First-principles data

Calculations on a (001) slab of orthorhombic Zr<sub>2</sub>Sn (Pnma) (4.6 Å film) with HSE06 (remark: doubtful: it includes the strain energy of another functional's geometry) yield a γ<sub>surf</sub> of 1.78 J/m2. Calculations on a (10-10) slab of hexagonal LaY<sub>2</sub>In<sub>6</sub> (P6/mmm) (7.4 Å film) with r2SCAN (remark: doubtful) yield a mean density of states in a window of roughly ±0.2 eV centred on E<sub>F</sub> of 0.644 states/eV per atom. With BEEF-vdW, we obtain for TaSn3S8 (P2/m) a mean density of states in a window of roughly ±0.4 eV centred on E<sub>F</sub> of 0.175 states/eV per atom. Calculations on a (100) slab of tetragonal Cs<sub>4</sub>RuO<sub>4</sub> (I4/m) (4.3 Å film) with HISS (remark: not the ground state) yield a calculated band-gap energy of 2.09 eV.